Calculated properties

Calculations on the etch step (*C)3SiF + F(g) → (*C)2SiF2 + *C• (F• breaking the Si-C back bond, from the Si side) on (0001) face of 4H-SiC with a monolayer of F, one on each top Si atom (0.98 nm² cell) with r2SCAN+rVV10 (remark: on the hexagonally stacked one of this polytype's two terraces) yield a transition-state Bader charge of the reacting C atom of -2.89 e, a transition-state Bader charge of the reacting Si atom of 3.04 e and a transition-state Bader charge of the reacting F atom of -0.29 e.